Task: estimate the optB88-vdW result for a Sr2ZnO3(001) slab in C2/c (11.8 Å slab).
Answer: ionization potential 4.70 eV

Q: What does PBEsol give for a Cd4HgS4Se(11-20) slab in R3m (4.2 Å slab)?
A: The ionization potential is 5.79 eV.

Task: estimate the PBEsol result for a BeCdO2(110) slab in I-42d (8.2 Å slab).
Answer: ionization potential 5.95 eV

Task: estimate the PBEsol result for an AlB3N4(11-20) slab in R3m (5.4 Å slab).
Answer: ionization potential 5.48 eV